DFT results

| formula | space group | case | functional | remark | result |
|---|---|---|---|---|---|
| zinc-blende SiGe | F-43m | Rh_Si, an ordered alloy, net spin 0 μB at charge +1 and 1 μB at charge 0 | HISS | the same atoms are lower as another defect; from an extrapolated curve; such barriers missed their lab check, and real ones can be far lower | classical capture barrier from the configuration-coordinate curves (electron capture at charge +1) 0.69 eV; classical capture barrier from the configuration-coordinate curves (hole capture at charge 0) 0.33 eV |
| wurtzite AlN co-doped with Mg (8.33% of cation sites) and Zr (8.33% of cation sites) | - | (0001) film at +3% biaxial strain, one quasi-random Al40Mg4Zr4N48 cell | r²SCAN+rVV10 | - | effective coordination number of N 3.9; mean bond length of N 1.941 Å |
| amorphous Al2O3 with 7.2 OH per nm² | - | reaction O-H* + AlMe2(OiPr) → O-AlMe(OiPr)* + CH4 (AlMe2(OiPr) = isopropoxodimethylaluminium) at a full inhibitor layer of acetylacetone (enol) (bound by Hacac + OH* → C5H7O2* + H2O; 3.6 per nm²), 1.11 nm² cell | r²SCAN+rVV10 | not checked against measurements; one patch of a glass that a learned potential made; the slab has a lower form | transition-state energy (relative to the separated reactants) -0.01 eV; activation barrier (from the adsorbed state) 1.62 eV; shift of the transition-state energy by the inhibitor (inhibited less uninhibited surface, each at its best site) 1.89 eV; reaction energy (from the separated reactants to the adsorbed products) -1.90 eV; reaction energy (from the separated reactants to the separated products) -1.86 eV |
| fragmentation of adsorbed CH3NH into CH3 and NH adspecies on Si-terminated TiSi2(111), Strukturbericht C54 | - | - | harmonic transition-state theory on RPBE//rev-vdW-DF2 | - | log10 of the forward rate constant in s⁻¹ (200 °C) -5.1; log10 of the forward rate constant in s⁻¹ (300 °C) -1.8; log10 of the forward rate constant in s⁻¹ (400 °C) 0.5 |
| bare ZrN(100) | - | surface N atom (bonded to 6 Zr; 2.3 Å below the surface's top heavy atom; one of 13 alike) | r²SCAN on r²SCAN+rVV10 geometries | - | Bader charge of N (ground state) -1.96 e; Bader charge of N (with the core hole, counting its charge) -1.58 e |
| amorphous SiO2 with 4.1×10¹⁴ OH/cm² | - | reaction O-H* + HfCp2Cl2 → O-Hf(C5H5)2Cl* + HCl (HfCp2Cl2 = dichlorobis(cyclopentadienyl)hafnium) at a full inhibitor layer of (dimethylamino)trimethylsilane (bound by SiMe3(NMe2) + H* → SiC3H9* + C2H7N; 2.8 per nm²), 1.45 nm² cell, gas at 10 Pa | transition-state theory on r²SCAN+rVV10 | not checked against measurements; a higher saddle may lie on the way; one patch of a glass that a learned potential made; the slab has a lower form; with estimated vibrations | log10 of the net rate per site in s⁻¹, ignoring competing reactions (150 °C) -33.6; log10 of the net rate per site in s⁻¹, ignoring competing reactions (250 °C) -27.8; log10 of the net rate per site in s⁻¹, ignoring competing reactions (350 °C) -23.8 |
| gas-phase reaction TeH(OSiMe3) → Te + SiMe3(OH) | - | - | CCSD(T)//PBE0-D3(BJ) | not checked against measurements; the products need a change of spin | activation enthalpy at 298 K (one step) 163.9 kJ/mol |
| interstitial H in amorphous In-Ga-Zn oxide (In:Ga:Zn = 2:1:1) | - | 171-atom sample no. 8, Fermi level at the conduction band minimum, against ½H2 | HSE06 (relaxed in HSE06) | a learned potential made the glass; the activation energy is too high, to judge by measurements | lowest formation energy plus long-range migration barrier (charge +1) 0.16 eV |
| gas-phase dissociative ionization e⁻ + Nb(OMe)2 → Nb(OMe)⁺ + OCH3 + 2 e⁻ | - | - | ωB97M-V//ωB97X-D3(BJ) | not checked against measurements | thermochemical threshold energy at 0 K 11.19 eV |
| the gas-phase dissociation SnF(OH)3 → SnF(OH)2 + OH | - | - | ωB97M-V//ωB97X-D3(BJ) | not checked against measurements | bond dissociation energy at 0 K 3.68 eV |
| monoclinic (P21/c) HfO2 with Al on 6.25% of the cation sites and compensating vacancies on 1.56% of the O sites | - | clamped to the polar phase's (001) plane at +2% biaxial strain, in its own lowest orientation, one quasi-random Hf30Al2O63 cell | HSE06 on r²SCAN+rVV10 geometries | not checked against measurements | energy relative to the polar Pca21 film -88.4 meV per formula unit |
| WO(OH)2⁺ formation from gas-phase WO2(OH)2 (e⁻ + WO2(OH)2 → WO(OH)2⁺ + O + 2e⁻) | - | - | ωB97M-V//ωB97X-D3(BJ) | not checked against measurements | thermochemical threshold energy at 0 K 14.77 eV |
| the gas-phase reaction SiMe3(dmp) → SiMe3 + dmp | - | dmp: 3-dimethylaminopropyl | r²SCAN-D4//PBE0-D3(BJ) | not checked against measurements | bond dissociation enthalpy at 298 K 338.0 kJ/mol |
| β-gallium oxide | - | W_Ga, octahedral Ga site, charge +3 | DFT (r2SCAN) | - | distance from W to O (the 2 nearest O) 1.85 Å; stretching force constant between W and O (the 2 nearest O) 19.2 eV/Å²; distance from W to O (the 3rd nearest O) 1.92 Å; stretching force constant between W and O (the 3rd nearest O) 11.2 eV/Å²; distance from W to O (the 4th nearest O) 1.94 Å; stretching force constant between W and O (the 4th nearest O) 10.2 eV/Å² |
| amorphous TiO2 with 4.1 OH per nm² | - | reaction O-H* + Hf(NMe2)4 → O-Hf(NMe2)3* + HNMe2 (Hf(NMe2)4 = tetrakis(dimethylamido)hafnium) at a full inhibitor layer of acetic acid (bound by AcOH + OH* → C2H3O2* + H2O; 4.1 per nm²), less one molecule per cell,, 1.46 nm² cell | HSE06-D3(BJ)//r²SCAN+rVV10 | not checked against measurements; from a constrained structure, not a true saddle; one patch of a glass that a learned potential made | transition-state energy (relative to the separated reactants) -1.34 eV; shift of the transition-state energy by the inhibitor (inhibited less uninhibited surface, each at its best site) 0.99 eV |
| HfO2(-111) (monoclinic, clean surface) | - | surface Hf atom (bonded to 6 O, and to F of the adsorbate; 0.9 Å below the adsorbate-free surface's top heavy atom; one of 2 alike) beside intact adsorbed octafluorocyclobutane, coverage 0.76 per nm² | HSE06 ΔSCF on r²SCAN+rVV10 geometries | its lab check passed, but had no case like this; its calibration, in a metal, may not carry over; less sure for a transition metal in a compound | core-level Hf 4f7/2 binding energy (from the vacuum level of the adsorbate-free surface, calibrated to one measured line) 21.52 eV |
| unimolecular decomposition SiCl2(NCO)⁻ → Cl + SiCl(NCO)⁻ in vacuum | - | - | ωB97M-V//ωB97X-D3(BJ) | not checked against measurements | dissociation energy at 0 K 4.65 eV |
| electron-induced heterolysis GeF(NH2)2 → GeF(NH2)⁺ + NH2⁻ in the gas phase | - | - | PBE0-D3(BJ)//ωB97X-D3(BJ) | not checked against measurements | thermochemical threshold energy at 0 K 10.44 eV |
| gas-phase dissociation HfCl2(NMe2)⁻ → HfCl2⁻ + NMe2 | - | - | ωB97M-V//ωB97X-D3(BJ) | not checked against measurements | dissociation energy at 0 K 3.53 eV |
| the gas-phase reaction InF3(NMe3) → InF3 + NMe3 | - | - | r²SCAN-D4//PBE0-D3(BJ) | this method missed its lab check | bond dissociation enthalpy at 298 K 162.3 kJ/mol |
| cleavage of the Si–Ge bond by HCl in water for the SiH2(GeH3)-GeH3 cluster model of SiGe | - | 3 further explicit waters, etchant at 1 mol/L, its parts already together, direct path with no adduct | r²SCAN-D4/SMD//B3LYP-D4 | this method missed its lab check | Gibbs energy of the reactant complex relative to the separated reactants (25 °C) 33.0 kJ/mol; Gibbs energy of the intermediate relative to the separated reactants (with the bond broken and a new group on the center, 25 °C) 116.7 kJ/mol; Gibbs energy of the product complex relative to the separated reactants (25 °C) 1.8 kJ/mol |
| a-In–Ga–Zn–O with cation ratio In:Ga:Zn = 1:3:2 | - | O atom (neighbours Ga at 1.80 Å (which has 4 O), In at 2.05 Å (5 O), Zn at 2.18 Å (5 O); 2.7 Å from the defect) at interstitial H (charge -1; as H on metal; nearest metals Zn at 1.6 Å, Ga at 1.8 Å, Zn at 2.8 Å, Zn at 2.9 Å and Ga at 2.9 Å) | DFT (r2SCAN) | not checked against measurements; a learned potential made the glass; usually not the lowest form at this charge; without the cell's charged background, about 0.2 eV higher per unit of positive charge; with the core hole its sign may differ | initial-state O 1s binding-energy shift (relative to its element's mean in the defect-free film) -0.68 eV; initial-state O 1s binding-energy shift (relative to the same atom without the defect) -0.81 eV |
| P4mm BaTiO3(001) ferroelectric capacitor with SrO-terminated SrRuO3(001) top and bottom electrodes in short circuit | - | 17 cation planes thick, ending in TiO2, cubic perovskite SrRuO3 strained to fit the film, abrupt single-domain model, with Hf in place of all the outermost cations at its top interface, polarized away from the top interface, planes counted from the interface that the polarization points away from | r²SCAN+rVV10 | not checked against measurements | density of states at the Fermi level in cation plane 7 1.9e-06 per eV per cation; density of states at the Fermi level in cation plane 8 3.4e-08 per eV per cation; density of states at the Fermi level in cation plane 9 1.9e-06 per eV per cation; density of states at the Fermi level in cation plane 10 1.2e-07 per eV per cation; density of states at the Fermi level in cation plane 11 2.1e-05 per eV per cation; density of states at the Fermi level in cation plane 12 1.8e-06 per eV per cation |
| a-InGaZnO4 | - | Ga atom (neighbours O at 1.83, 1.85, 1.86 and 1.88 Å; nearest metal Zn at 2.83 Å; 2.54 Å from the defect) at interstitial H (charge 0; as H on metal; nearest metals Zn at 1.8 Å, Ga at 2.5 Å, Ga at 2.6 Å, Ga at 2.8 Å and Zn at 2.9 Å) | DFT (r2SCAN) | a learned potential made the glass; the structure isn't a minimum in HSE06; this method's Ga and In couplings were 30 to 70% too small in two measured radicals; the isotropic part lacks core polarization; this form is never the stable one in HSE06 | isotropic ⁶⁹Ga hyperfine coupling -34.4 MHz; principal ⁶⁹Ga hyperfine value (smallest in size) -33.7 MHz; principal ⁶⁹Ga hyperfine value (middle in size) -34.1 MHz; principal ⁶⁹Ga hyperfine value (largest in size) -35.5 MHz |
| zinc-doped ZrO2 in the polar Pca2_1 phase, Zn on 3.12% of cation sites with compensating V_O on 1.56% of O sites | - | (001) film at -2% biaxial strain, one quasi-random Zr31ZnO63 cell, single domain, axis 1 the long one and 3 along the polarization as counted from fluorite | r²SCAN+rVV10 | not checked against measurements | piezoelectric constant e31 -0.89 C/m²; piezoelectric constant e32 -2.30 C/m²; piezoelectric constant e15 -0.06 C/m²; piezoelectric constant e24 0.82 C/m² |
| a free-standing (-111) film of 2 cation layers cut from monoclinic (P21/c) Hf0.5Zr0.5O2 | - | Hf and Zr in alternate planes, with 4 H2O taken up on each face per 44 Å² cell | HSE06 on r²SCAN+rVV10 geometries | the same calculation in r2SCAN+rVV10 missed its lab check | surface energy (mean of both faces, relative to the crystal and free H2O at 0 K) -0.3 J/m²; energy change from the bare film (per H2O taken up, negative if favorable) -0.930 eV |
| Si(OSiH3)2F-OSiH3 + NH4⁺/F⁻ (aqueous Si–O cleavage, SiO2 cluster model) | - | 3 further explicit waters, etchant at 1 mol/L, its parts already together, associative path | ωB97M-V/SMD//B3LYP-D4 | this method missed its lab check | Gibbs energy of the third intermediate relative to the separated reactants (adduct, 25 °C) 50.1 kJ/mol; Gibbs energy of the fourth intermediate relative to the separated reactants (adduct, 25 °C) 48.3 kJ/mol; Gibbs energy of the fourth transition state relative to the separated reactants (Si-O breaks, 25 °C) 55.6 kJ/mol; Gibbs energy of the product complex relative to the separated reactants (25 °C) 15.1 kJ/mol |
| Ni(O2CH)(g) dissociating to Ni(g) and O2CH(g) | - | - | PBE0-D3(BJ)//ωB97X-D3(BJ) | not checked against measurements | bond dissociation energy at 0 K 3.86 eV |
| BiReO4 (bismuth rhenium oxide) | Cmcm | r2SCAN structure, axes a < c < b | PBEsol + Boltzmann transport with a constant mean free path | not checked against measurements | transverse orbital magnetoresistance Δρ/ρ (averaged over three axes, with field times mean free path at 100 T nm) 0.81 %; transverse orbital magnetoresistance Δρ/ρ (averaged over three axes, with field times mean free path at 1000 T nm) 28 %; longitudinal orbital magnetoresistance Δρ/ρ (averaged over three axes, with field times mean free path at 100 T nm) 0.64 %; longitudinal orbital magnetoresistance Δρ/ρ (averaged over three axes, with field times mean free path at 1000 T nm) 9.7 % |
| diamond cubic Si | Fd-3m | interstitial Y, charge +2, spin 1/2, about C3v symmetry, nucleus: Si with 4 Si at 2.34 to 2.36 Å, 4.58 Å from the atom with the most spin, mean of 3 alike | DD-PBE0 on HSE06 geometries | - | net spin on the atom (in its Voronoi cell) 0.006 electrons |
| isolated neutral Na–Tl diatomic system | - | lowest electronic state found, spin-unrestricted | scalar-relativistic r²SCAN | - | expectation value of S² (1.2 Å apart) 2.02; expectation value of S² (1.3 Å apart) 2.01; expectation value of S² (1.4 Å apart) 2.01; expectation value of S² (1.5 Å apart) 2.01; expectation value of S² (1.6 Å apart) 2.01; expectation value of S² (1.8 Å apart) 2.01 |
| SrF2(111) | - | reaction Sr* + F* + Al(CH3)3(g) → Sr(CH3)* + AlF(CH3)2(g) at a top Sr atom (originally bonded to 7 F), 1.29 nm² cell | RPBE//r²SCAN+rVV10 | not checked against measurements | reaction energy of the ligand's uptake 1.16 eV |